Calculated properties

Q: What does EAM (force field) give for a (110)-oriented Ti₃PdNi₂ surface in P4/mmm, #123 (7.9 Å slab)?
A: The surface energy is 1.57 J/m2.